At the DFT (r2SCAN) level, orthorhombic K$_{4}$TiSiP$_{4}$ (space group I222) shows a density of 2.14 g/cc and a cohesive energy per atom of 3.36 eV atom⁻¹.